DFT results

formula, space group, system, functional, net spin magnetisation per cell [μB], maximum local spin moment [μB]
wolframite-type MgMoO4, -, "Zr-for-Mg substitution (ZrMg), substituted fraction x = 1/4", r2SCAN+D3(BJ), 2, 0.514
Mo2 S8 V1 Zr1, "Imm2, no. 44", "In-for-Mo substitution (In(Mo)), substituted fraction x = 1/4", HSE06+D3(BJ), 5.001, 1.106